Simulation summary

Task: estimate the HSE06 on r2SCAN geometries result for an O atom (bonded to 4 Zn; 3.14 Å from the defect) at an O vacancy holding two H (charge 0; as two H on metals; the missing O was bonded to 1 Ga and 3 Zn; nearest metals Ga at 1.8 Å, Zn at 2.0 Å, Zn at 2.7 Å, Zn at 2.8 Å and Zn at 3.1 Å) in amorphous gallium-zinc oxide (1:5 Ga:Zn) (remark: such values missed their lab check; a learned potential made the glass).
Answer: electric quadrupole coupling constant C_Q of the O-17 nucleus 1.48 MHz